Simulation summary

Rb4AsH (space group C2/c) / r2SCAN+rVV10 / 1s orbital population per H atom (occupied states): 1.6 / barycentre of the filled part of the H 1s band referenced to the valence band edge E_v: -2.43 eV
ScInF6 (space group R-3) / DFT-r2SCAN / 3d orbital population per Sc atom (occupied states): 1.0 / barycentre of the filled part of the Sc 3d band referenced to the valence band edge E_v: -1.70 eV / 5s orbital population per In atom (occupied states): 0.4 / barycentre of the filled part of the In 5s band referenced to the valence band edge E_v: -3.90 eV / 5p orbital population per In atom (occupied states): 0.5 / barycentre of the filled part of the In 5p band referenced to the valence band edge E_v: -2.23 eV